Computed values

- Mg₄SSe₃ (Pm3̄m, No. 221), +1.6% uniaxial strain along [110]: PBEsol lowest zone-centre optic mode frequency (negative when imaginary) 78.36 cm-1
- ZnMg (R3̄m, No. 166): HSE06 theoretical band gap 0.00 eV; vs expt.: ZnMg (phase not stated): band gap 0 eV (metallic, no gap)
- Mg₂Si (Fm3̄m, No. 225), -3.6% uniaxial strain along [001]: SCAN energy relative to the unstrained structure 10.94 meV atom⁻¹, tension-positive uniaxial stress -4.600 GPa
- Ga₂Sb₂Te₅Se (Cm, No. 8): r2SCAN+D3(BJ) (remark: doubtful) electron effective mass m* 0.31 m_e
- YAgZnAl₂ (I4mm, No. 107): r²SCAN basal-plane ρ_e-ph at 300 K 12.28 μΩ-cm, c-axis electron-phonon resistivity at 300 K 16.04 μΩ-cm, dimensionless electron–phonon coupling λ_el-ph 0.330, electron MFP at 300 K 10.40 nm
- Mg₅SSe₄ (I4/mmm, No. 139), -0.75% biaxial strain in the (001) plane: BLYP mean atomic volume 21.2 A^3/atom
- 4H-ZnS, +1.2% biaxial strain in the (0001) plane: HSE06 theoretical band gap 3.41 eV; vs expt.: unstrained ZnS (4H, P63mc): band gap 3.85 eV
- ZrPtGa5 (P4/mmm): r²SCAN mean atomic volume 17.3 A^3/atom
- In₄BAs₄Sb (R3m, No. 160): r²SCAN lowest zone-centre optic mode frequency (negative when imaginary) 28.74 cm-1
- MgMoRh₂ (Cmmm, No. 65): HSE06 mean atomic volume 14.5 A^3/atom
- YZnPO (P4/nmm, No. 129): r2SCAN0 theoretical band gap 3.01 eV
- CsRbLi2Zn2O4 (C222), -1% uniaxial strain along [001]: r²SCAN d_max from Cs to its first coordination shell 3.874 Å, avg. transverse strain ε_T 0.225 %